Sc2GaAl3N6 in Cm by PET-OMAD-S+D3(BJ) (machine-learned potential) -> Voigt–Reuss–Hill shear modulus 175.5 GPa, VRH Young's modulus 419.0 GPa, Poisson's ratio (Voigt–Reuss–Hill average) 0.194, isotropic aggregate VP 9.795 km s⁻¹, transverse sound velocity vt of the polycrystalline aggregate 6.036 km s⁻¹, θD from the mean sound velocity 941.9 K
Mo2RhNiAl4 in R-3m by MACE-MPA-0 (machine-learned potential) -> Voigt–Reuss–Hill shear modulus 52.76 GPa, VRH Young's modulus 143.9 GPa, stiffness matrix element C11 268.9 GPa, stiffness matrix element C12 137.6 GPa, stiffness matrix element C13 116.3 GPa, stiffness matrix element C33 307.3 GPa
In2AlP2As in I-4m2 by MACE-MPA-0 (machine-learned potential) -> Voigt–Reuss–Hill shear modulus 30.49 GPa, VRH Young's modulus 80.12 GPa, stiffness matrix element C11 122.7 GPa, stiffness matrix element C12 33.19 GPa, stiffness matrix element C13 58.38 GPa, stiffness matrix element C33 100.1 GPa
ordered PbGe0.5Sn0.5 in P3m1 by SevenNet-l3i5 (machine-learned potential) -> Voigt–Reuss–Hill shear modulus 5.42 GPa, VRH Young's modulus 15.58 GPa, stiffness matrix element C11 46.63 GPa, stiffness matrix element C12 34.35 GPa, stiffness matrix element C13 40.34 GPa, stiffness matrix element C33 73.04 GPa
TcO3 in Pm-3m by PET-MAD-S 1.6 (machine-learned potential) -> Voigt–Reuss–Hill shear modulus 126.9 GPa, VRH Young's modulus 320.8 GPa, stiffness matrix element C11 566.4 GPa, stiffness matrix element C12 56.76 GPa, stiffness matrix element C44 76.33 GPa, Poisson's ratio (Voigt–Reuss–Hill average) 0.264
AuAgCu2 in P4/mmm by PET-OMAD-S (machine-learned potential) -> Voigt–Reuss–Hill shear modulus 40.07 GPa, VRH Young's modulus 109.9 GPa, stiffness matrix element C11 193.9 GPa, stiffness matrix element C12 106.0 GPa, stiffness matrix element C13 133.7 GPa, stiffness matrix element C33 154.6 GPa
InGaAlP3 in P3m1 by MACE-MPA-0 (machine-learned potential) -> Voigt–Reuss–Hill shear modulus 38.11 GPa, VRH Young's modulus 98.77 GPa, stiffness matrix element C11 136.8 GPa, stiffness matrix element C12 52.80 GPa, stiffness matrix element C13 47.22 GPa, stiffness matrix element C33 158.7 GPa
LaHfFe4Si4 in C2/m by SevenNet-0 (machine-learned potential) -> Voigt–Reuss–Hill shear modulus 57.44 GPa, VRH Young's modulus 154.1 GPa
ordered In0.5Ga0.5Sb in F-43m by SevenNet-0 (machine-learned potential) -> Voigt–Reuss–Hill shear modulus 12.81 GPa, VRH Young's modulus 34.36 GPa, highest zone-center phonon frequency of the computed cell 169.4 1/cm, configurational energy (P-4m2 ordering taken as zero) 3.585 meV/atom, Poisson's ratio (Voigt–Reuss–Hill average) 0.342, hardness (Vickers, empirical estimate) 1.934 GPa
ScAs in Fm-3m, same cell size and shape as ScSb by MACE-MPA-0 (machine-learned potential) -> Voigt–Reuss–Hill shear modulus 23.18 GPa, VRH Young's modulus 55.94 GPa, stiffness matrix element C11 44.91 GPa, stiffness matrix element C12 25.26 GPa, stiffness matrix element C44 40.66 GPa, Poisson's ratio (Voigt–Reuss–Hill average) 0.207
Fe2Co3Pt3 in P-4m2 by SevenNet-0 (machine-learned potential) -> Voigt–Reuss–Hill shear modulus 43.18 GPa, VRH Young's modulus 120.3 GPa, stiffness matrix element C11 223.9 GPa, stiffness matrix element C12 187.7 GPa, stiffness matrix element C13 157.6 GPa, stiffness matrix element C33 240.1 GPa
MoNi3Ge2Si2 in Pm by MACE-MPA-0 (machine-learned potential) -> Voigt–Reuss–Hill shear modulus 65.39 GPa, VRH Young's modulus 170.1 GPa
ordered ZrS0.5Se1.5 in P-3m1 by PBE+D3(BJ) -> Voigt–Reuss–Hill shear modulus 16.56 GPa, VRH Young's modulus 43.80 GPa, stiffness matrix element C11 118.0 GPa, stiffness matrix element C12 48.35 GPa, stiffness matrix element C13 15.05 GPa, stiffness matrix element C33 41.38 GPa
ordered CdSe0.5Te0.5 in R3m by PET-OMAD-S (machine-learned potential) -> Voigt–Reuss–Hill shear modulus 13.72 GPa, VRH Young's modulus 37.33 GPa, total energy with respect to the P-4m2 structure 4.25 meV/atom
Ti2Si3C5 in P3m1 by DFT (PBEsol) -> Voigt–Reuss–Hill shear modulus 89.87 GPa, VRH Young's modulus 234.0 GPa, stiffness matrix element C11 366.1 GPa, stiffness matrix element C12 110.1 GPa, stiffness matrix element C13 115.6 GPa
PbMgSSe in Pmm2 by PET-OMat-S (machine-learned potential) -> Voigt–Reuss–Hill shear modulus 17.99 GPa, VRH Young's modulus 45.85 GPa
YScAlN3 in P3m1 by PET-OMAD-S (machine-learned potential) -> Voigt–Reuss–Hill shear modulus 116.8 GPa, VRH Young's modulus 292.4 GPa, stiffness matrix element C11 360.8 GPa, stiffness matrix element C12 129.8 GPa, stiffness matrix element C13 92.62 GPa, stiffness matrix element C33 416.0 GPa
ordered InAs0.75Sb0.25 in Amm2 by PET-OMat-S (machine-learned potential) -> Voigt–Reuss–Hill shear modulus 22.29 GPa, VRH Young's modulus 57.31 GPa, Poisson's ratio (Voigt–Reuss–Hill average) 0.285, hardness (Vickers, empirical estimate) 3.366 GPa, isotropic aggregate VP 3.731 km s⁻¹, transverse sound velocity vt of the polycrystalline aggregate 2.044 km s⁻¹
NaHgP in P63mc by DFT (r2SCAN) -> Voigt–Reuss–Hill shear modulus 14.13 GPa, VRH Young's modulus 37.09 GPa, stiffness matrix element C11 96.91 GPa, stiffness matrix element C12 43.54 GPa, stiffness matrix element C13 6.21 GPa, stiffness matrix element C33 38.35 GPa
ZnO in F-43m by DFT (PBE) -> Voigt–Reuss–Hill shear modulus 40.59 GPa, VRH Young's modulus 110.3 GPa, stiffness matrix element C11 157.2 GPa, stiffness matrix element C12 116.8 GPa, stiffness matrix element C44 64.63 GPa; vs observed: ZnO (P63mc): Young's modulus 123.5 GPa (polycrystal, 298 K); ZnO (hexagonal, P63mc): shear modulus 45 GPa (293 K, polycrystal average from single-crystal data)
ScAl3O6 in R-3 by MACE-MPA-0+D3(BJ) (machine-learned potential) -> Voigt–Reuss–Hill shear modulus 105.0 GPa, VRH Young's modulus 263.2 GPa, stiffness matrix element C11 390.2 GPa, stiffness matrix element C12 122.7 GPa, stiffness matrix element C13 69.66 GPa, stiffness matrix element C33 318.3 GPa
TiSiC2 in R3m by PET-OMat-S (machine-learned potential) -> Voigt–Reuss–Hill shear modulus 67.74 GPa, VRH Young's modulus 179.7 GPa, stiffness matrix element C11 316.5 GPa, stiffness matrix element C12 100.3 GPa, stiffness matrix element C13 92.59 GPa, stiffness matrix element C33 346.9 GPa
La2Au4AgPb in R-3m by MACE-MPA-0 (machine-learned potential) -> Voigt–Reuss–Hill shear modulus 11.78 GPa, VRH Young's modulus 33.38 GPa, stiffness matrix element C11 86.65 GPa, stiffness matrix element C12 60.26 GPa, stiffness matrix element C13 54.79 GPa, stiffness matrix element C33 93.29 GPa
Y2In3N5 in R-3m by PET-OMat-S+D3(BJ) (machine-learned potential) -> Voigt–Reuss–Hill shear modulus 88.93 GPa, VRH Young's modulus 226.2 GPa, stiffness matrix element C11 314.9 GPa, stiffness matrix element C12 108.1 GPa, stiffness matrix element C13 91.50 GPa, stiffness matrix element C33 280.3 GPa